DFT results

diamond cubic Si [Fd-3m], Sn_Si–N_i complex, spin-polarized, total moment 0 μB at charge state +1 and 1 μB at charge state 0 | HISS (remark: such values missed their lab check) | E_rel (q = +1, from the q = 0 geometry) 0.13 eV | mean number of phonons emitted (Huang–Rhys factor) on relaxing in charge state +1 from the charge 0 geometry 6.1 | effective phonon frequency ħΩ for charge state +1 in the +1/0 configuration coordinate diagram 21 meV | E_rel (q = 0, from the q = +1 geometry) 0.13 eV | mean number of phonons emitted (Huang–Rhys factor) on relaxing in charge state 0 from the charge +1 geometry 6.1 | effective phonon frequency ħΩ for charge state 0 in the +1/0 configuration coordinate diagram 21 meV
HfO2 [Pca21], La on Hf's site next to a vacancy of O, in its lowest form at each charge | r²SCAN (remark: not checked against measurements) | lowest principal value of the defect elastic dipole, q = +1, Fermi energy at the valence-band maximum (expansion positive) 7.8 eV | intermediate principal value of the force dipole tensor (elastic dipole, positive for dilation of the crystal) in the +1 charge state, E_F at the valence band top 12.5 eV | largest elastic dipole eigenvalue at charge +1, Fermi energy at the valence-band maximum (positive if the lattice expands) 14.0 eV
clean Mo(110), band of the rock of CH3 bonded to three Mo (mixed with the symmetric Mo-C stretch of CH3 bonded to three Mo; the lower in wavenumber of 2 such; one mode per cell) at the reacting site after the step NMe2* → NMe* + CH3* (earlier: NMe2 is adsorbed alone), 1.1 nm² per periodic cell | r2SCAN+rVV10 (remark: such values missed their lab check in r2SCAN+rVV10; the product may have lower forms) | ν̃_harm 467 cm⁻¹
second intermediate in the aqueous cleavage of the Si-O bond of SiF3-OH by water (helped by H3PO4), 3 further explicit waters, etchant at 1 mol/L, associative path; at this point: adduct | B3LYP-D4/C-PCM | internuclear distance of the scissile Si–O bond to the leaving group 1.677 Å
AlN(0001) with 75% of the surface Al atoms terminated by OH and 25% by H2O, after adsorption of 1.0 HF/nm², 1.00 nm² slab cell | r2SCAN+rVV10 (remark: a rebuilt layer, which a real surface needn't reach; the polar slab has an unscreened field; the starting surface has a lower form) | E_vac(modified) − E_vac(unmodified), each relative to the potential deep in the slab 0.67 eV
interstitial H in amorphous In2O3 (in cells of 150 atoms), Fermi energy at E_C, chemical potential set by ½H2 | HSE06 (remark: a learned potential made the glass; not checked against measurements) | spread (σ) between samples of the formation energy at the lowest-energy site, charge state +1 0.10 eV | σ(E_f) across samples (lowest-energy site, q = -1, only the hydride for q = -1) 0.23 eV
alpha-quartz GeO2 [P3121], Mg_Ge, spin state with total moment 0 μB for defect charge 0 and 1 μB for defect charge -1, metastable form of the defect at charge -1 | r²SCAN (remark: it has rearranged away from the named sites; such values missed their lab check) | E_rel (q = 0, from the q = -1 geometry) 2.19 eV
amorphous SiO2 with 1.4 free OH per nm², one impact of a neutral 5 eV F atom, incident along the normal, on a line that passes 0.34 Å from O 0.6 Å below the top and 1.46 Å from Si 1.2 Å below the top, slab at 0 K, depths below the host's highest atom, negative above it | r2SCAN molecular dynamics (remark: the total energy wasn't well conserved; one trajectory, not a mean; a learned potential made the glass) | rise in potential energy 1.3 fs into the simulation -0.08 eV | rise in potential energy 10 fs into the simulation -0.27 eV | rise in potential energy 18.7 fs into the simulation 0.56 eV | rise in potential energy 24.5 fs into the simulation 2.12 eV | rise in potential energy 41.7 fs into the simulation 2.10 eV | rise in potential energy 59.7 fs into the simulation 1.78 eV
sphalerite ZnTe, V_Te–H_i complex, charge +1, C2v symmetry, local vibrational mode: the highest of 4 found about its light atoms, an asymmetric Zn-H-Zn stretch | HSE06 at r2SCAN's lattice (remark: rough, as the stretch pulls hard on its neighbours) | vibrational wavenumber in the harmonic approximation using a cell with 64 sites and a single k point 1097 cm⁻¹
amorphous In-Ga mixed oxide with a molar In-to-Ga ratio of 1:1, In atom (bonded to 6 O; 2.67 Å from the defect) at an O vacancy holding one H (charge +1; as H on metal; the missing O was bonded to 3 In and 1 Ga; nearest metals In at 2.5 Å, In at 2.5 Å, In at 2.7 Å, Ga at 2.7 Å and In at 3.0 Å) | HSE06 on r2SCAN geometries (remark: such values missed their lab check, which had only other elements; a learned potential made the glass; includes a lasting rearrangement of the glass) | ¹¹⁵In NMR quadrupolar coupling parameter C_Q -215 MHz
wurtzite ZnO, Au_Zn, spin-polarized, total moment 0 μB at charge state +1 and 1 μB at charge state 0 | HISS + one-dimensional multiphonon theory with HSE06 coupling (remark: a lower electronic state was found; one vibration describes it poorly; other routes probably dominate; such values missed their lab check badly, and real capture can be far faster) | electron trapping cross-section at 300 K, direct multiphonon mechanism, trap charge +1 before capture 1.9e-14 cm²
amorphous In-Ga-Zn oxide (In:Ga:Zn = 1:1:2), O atom (bonded to 1 Ga and 3 Zn at 1.91 to 2.07 Å), defect-free, quenched sample 8 | r2SCAN with semicore states (remark: such values missed their lab check; a learned potential made the glass; the sign means little, as η is near 1) | ¹⁷O quadrupole coupling C_Q (eQV_zz/h) -3.23 MHz
free-standing (-111) slab of monoclinic (P21/c) ZrO2 with 6 cation layers, with 2 H2O taken up on each face, doped with 2 N for O and 1 O vacancy per 44 Å² cell, dopants in the outermost cation layer | r2SCAN+rVV10 (remark: this method missed its lab check) | dopant segregation energy ΔE_seg from the middle of the film (negative when favoured) -2.064 eV per N
(111)-oriented polar orthorhombic ZrO2 (space group Pca2_1) between short-circuited (0001)-oriented ruthenium electrodes, 6 cation planes thick, hcp Ru strained to fit the film, abrupt single-domain model, polarization counted from cubic fluorite, with 1/2 O removed and 1/2 F added for each outermost cation at its top interface, polarized away from the top interface, at the interface that the polarization points away from | r2SCAN+rVV10 (remark: not checked against measurements) | distance along the interface normal from the film's last cations to the 1st electrode layer 2.93 Å | buckling of the first electrode layer 0.17 Å | Bader charge per unit area of the electrode half nearer the interface -0.28 e/nm² | mean Bader charge on the outermost fluorine atoms of the film -0.80 e | mean Bader charge on the outermost oxygen atoms of the film -1.27 e | furthest extent of the film's fluorine beyond its last cation layer towards the electrode 0.97 Å
a-InGaZnO (In:Ga:Zn = 3:2:1), O atom (of a hydroxyl; neighbours In at 2.17 Å (which has 6 O), In at 2.19 Å (6 O), In at 2.34 Å (5 O); H at 0.992 Å; 0.99 Å from the defect) at interstitial H (charge -1; as a hydroxyl; nearest metals In at 2.5 Å, In at 2.6 Å, Ga at 2.6 Å, In at 2.6 Å and In at 2.8 Å) | HSE06 on r2SCAN geometries (remark: such values missed their lab check; a learned potential made the glass; it may ionize in a larger cell; metals trap two of the electrons, and in HSE06 such forms are almost never as stable as charge +1) | ¹⁷O quadrupole coupling C_Q (eQV_zz/h) -4.36 MHz | EFG asymmetry parameter η 0.52
bare 4H-SiC(11-20), O atom (in C2H5O; bonded to C, and to Si of the surface) of reacted EtOH (split into C2H5O (on Si) and H (on C)), coverage 0.93 per nm² | r2SCAN ΔSCF on r2SCAN+rVV10 geometries (remark: not checked against measurements; other products may be lower) | O 1s core-level binding-energy shift from O bonded to H and C in ethanol vapor -2.26 eV | initial-state part of the O 1s shift (relative to O bonded to H and C in gaseous EtOH) 0.30 eV | final-state (screening) part of the O 1s shift (relative to O bonded to H and C in gaseous EtOH) -2.56 eV
amorphous Ga-Zn mixed oxide with a molar Ga-to-Zn ratio of 5:1, O atom (bonded to 3 Ga; 2.99 Å from the defect) at an O vacancy holding one H (charge +1; as H on metal; the missing O was bonded to 3 Ga and 1 Zn; nearest metals Ga at 1.7 Å, Ga at 2.1 Å, Ga at 2.3 Å, Zn at 2.8 Å and Ga at 3.5 Å) | HSE06 on r2SCAN geometries (remark: such values missed their lab check; a learned potential made the glass) | ¹⁷O quadrupole coupling C_Q (eQV_zz/h) 3.92 MHz
a regular Si-Si bond with added F near the interface of SiO2 on Si0.75Ge0.25(001) strained to Si, 1.6 Å into the Si0.75Ge0.25 from interface 1 | HISS (remark: one site in one model; its depth differs with its charge; not checked against measurements) | energy released on binding a free F atom, with the defect in charge state 0 both before and after 3.31 eV | F binding energy E_b (free-atom reference, positive if bound, E_F at the Si0.75Ge0.25 CBM) 3.95 eV
a 6-layer stack of BN in Ab Bc Ab Bc Ca Bc stacking, sites lettered from the bottom, anions in capitals | r2SCAN+rVV10 (remark: not checked against measurements) | layer-layer binding energy per vdW interface 21.71 meV/Å^2
InGaZnO4 [P2/m], Sn_Ga–V_Zn complex, cation-ordered structure, total magnetic moment 1 μB for q = 0 and 0 μB for q = -1 | DD-r2SCAN (remark: one charge is never the lowest (negative U); such values missed their lab check) | full width at half maximum of the emission band at 0 K for electron capture at charge 0 0.52 eV
alpha-GaN, Ta_Ga, charge +1, spin 1/2, about Cs symmetry, nucleus: N with 3 Ga at 1.97 to 1.98 Å and 1 Ta at 2.02 Å, 2.02 Å from the atom with the most spin | r2SCAN on HSE06 geometries | e²Qq/h (¹⁴N) -1.10 MHz | spin-up minus spin-down electron count in the atom's Voronoi cell 0.043 electrons
C [Fd-3m], interstitial Li at the 30° Shockley partial, Burgers vector 1/6⟨112⟩, line along ⟨110⟩, glide plane (111), core structure: glide set, with its core atoms paired along the line, one defect per 10.1 Å of line | r²SCAN | d_min(Li–X) in bulk, X = any neighboring atom, charge state +1 1.63 Å | q_Löwdin(Li), bulk, defect charge +1 0.83 e
amorphous Ga-Zn mixed oxide with a molar Ga-to-Zn ratio of 2:1, Ga atom (bonded to 4 O; 3.34 Å from the defect) at an O vacancy (charge 0; the missing O was bonded to 3 Ga; nearest metals Ga at 1.4 Å, Ga at 2.2 Å, Ga at 2.8 Å, Zn at 3.3 Å and Ga at 3.3 Å) | HSE06 on r2SCAN geometries (remark: such values missed their lab check; a learned potential made the glass) | C_Q (e²qQ/h) of ⁷¹Ga -19.2 MHz
GeTe [R3m], polar rhombohedral structure, in uniaxial strain normal to (11-20), lateral lattice held | RPBE | tensile Cauchy stress σ at a strain of 1.2% 0.85 GPa | tensile Cauchy stress σ at a strain of 3% 1.98 GPa
dangling bond of Si3≡Si• type near the Si(001)/SiO2 interface (model 3), 0.8 Å into the Si from interface 2, total charge 0, reaction: Si• + NH3 → Si-NH2 + H | RPBE (remark: one path at one site in one model; the bonds that change differ from those named; the released atom ends up bonded, not free; not checked against measurements) | transition-state energy, E_TS, with the bare neutral dangling bond and NH3 in the gas phase as the energy zero 1.81 eV
Ru2Al3 [I4/mmm], Pt diffusing by the vacancy mechanism, initial Pt substitution on the Al sublattice with an Al vacancy, most stable pair places Pt on a Ru site, chemical-potential bounds set by the pure elements or zero vacancy formation energy, no other compounds considered | r²SCAN (remark: this method missed its lab check; an upper bound; diffusion in real samples may be far faster) | Q with thermal equilibrium vacancies (Ru-rich limit) 2.76 eV | Q with thermal equilibrium vacancies (Al-rich limit) 4.04 eV
a-InGaZnO (In:Ga:Zn = 3:1:1), Ga atom (bonded to 4 O at 1.81 to 1.86 Å), non-defective cell, melt-quench realization 8 | r2SCAN with semicore states (remark: such values missed their lab check; a learned potential made the glass; the sign means little, as η is near 1) | C_Q (e²qQ/h) of ⁷¹Ga 12.4 MHz
InAl3As4 [P-43m], Li on In's site, an ordered alloy | HSE06 | shortest Li–As separation, defect charge 0 2.45 Å | Li dopant offset from the lattice site at q = 0 0.05 Å | shortest Li–As separation, defect charge -1 2.44 Å | Li dopant offset from the lattice site at q = -1 0.06 Å | shortest Li–As separation, defect charge -2 2.46 Å | Li dopant offset from the lattice site at q = -2 0.01 Å
the gas-phase reaction Ru(C2H5)Cp(CO)2 + SiCl(OSiH3)3 → Ru(C2H5)Cl(CO)2 + Si(OSiH3)3(cyclo[CHCHCHCHCH]), second reactant: a molecular model of a chloride; surface modeled: silica | transition-state theory with Eckart tunneling on ωB97M-V//ωB97X-D3(BJ) (remark: not checked against measurements) | base-10 logarithm of the limiting high-pressure rate constant k_∞ in cm³ molecule⁻¹ s⁻¹ at 100 °C -46.0 | base-10 logarithm of the limiting high-pressure rate constant k_∞ in cm³ molecule⁻¹ s⁻¹ at 200 °C -40.1 | base-10 logarithm of the limiting high-pressure rate constant k_∞ in cm³ molecule⁻¹ s⁻¹ at 300 °C -36.1 | base-10 logarithm of the limiting high-pressure rate constant k_∞ in cm³ molecule⁻¹ s⁻¹ at 400 °C -33.3
surface-hydroxylated (0001) α-Al2O3 (areal density of bridging OH = 15.3 nm⁻²), In atom (bonded to 3 N, and to O of the surface) of intact adsorbed In(NMe2)3, adsorbate coverage of 0.73 per nm² | r2SCAN ΔSCF on r2SCAN+rVV10 geometries (remark: its lab check passed, but had no case like this; its calibration, in a metal, may not carry over) | In 3d5/2 BE (vs. E_vac of the adsorbate-free surface, one-point calibration to experiment) 449.10 eV
polar orthorhombic Hf0.5Zr0.5O2 (space group Pca2_1) with 3.12% of the cations replaced by Sc and 3.12% by P, zero external stress, one special quasi-random Hf15Zr15ScPO64 cell, domain-wall-free switching with interchange of the spacer and polar layers | HSE06 on r2SCAN+rVV10 geometries | computed band-gap energy (at the transition state) 5.9 eV
beta-Si3N4, Pd_Si, charge -3, spin 1/2, about C1 symmetry, nucleus: N with 2 Si at 1.63 to 1.65 Å and 1 Pd at 2.01 Å, 2.01 Å from the atom with the most spin | HSE06 | ¹⁴N Fermi contact hyperfine constant 7.66 MHz | ¹⁴N anisotropic hyperfine constant b (A∥ = a + 2b) 2.14 MHz | e²Qq/h (¹⁴N) -1.61 MHz | EFG asymmetry parameter η 0.36 | spin-up minus spin-down electron count in the atom's Voronoi cell 0.043 electrons | atomic s spin population ρ_s (PAW sphere) 0.003 electrons